Computed values

CsIn3S5 (P21/c) by r2SCAN+rVV10 => bulk modulus K 18 GPa
Tc2Os7C (P-6m2) by r2SCAN meta-GGA => bulk modulus K 412 GPa
Sc3Se4 (C2/m) by r2SCAN+rVV10 => bulk modulus K 61 GPa
FeBe4 (I4/m, no. 87) by r2SCAN meta-GGA => bulk modulus K 145 GPa
ScGe (Cmcm) by r2SCAN meta-GGA => bulk modulus K 97 GPa
K3Bi3Ti4V2O18 (P2) by r2SCAN meta-GGA => bulk modulus K 65 GPa
Cd2AsI (I-42d, no. 122) by r2SCAN meta-GGA => bulk modulus K 32 GPa
Ni2SiO6 (P-31m, no. 162) by r2SCAN meta-GGA => bulk modulus K 283 GPa
Ni2FeS2 (C2) by r2SCAN meta-GGA => bulk modulus K 120 GPa
trifluorosulfonium tetrafluoroborate (Pnma, no. 62) by r2SCAN meta-GGA => bulk modulus K 8 GPa
HfZrIr2Sb2 (P-4m2) by r2SCAN meta-GGA => bulk modulus K 165 GPa
MnCo3 (P4/mmm, no. 123) by r2SCAN meta-GGA => bulk modulus K 175 GPa